Calculated properties

compound, system, method, remark, V_rel (q = 0) [Å3], "minimum dE_f/dε over defect orientations for biaxial tensile strain in the (001) plane, charge state 0 [meV/%]", "largest (most positive or least negative) strain derivative of the formation energy among defect orientations, (001) biaxial tension, q = 0 [meV/%]", "dE_f/dε for uniaxial stress ∥ [110] (ε > 0 in tension, q = 0, min. over orientations) [meV/%]", "rate of change of the formation energy with uniaxial-stress tensile strain along [110], q = 0, highest value over orientations [meV/%]"
zinc blende carborundum, "pair made of a substitutional O impurity at the C site and a C vacancy, global-minimum configuration found for each charge state", DFT-HSE06, not checked against measurements, -1.8, -44, 73, -103, 179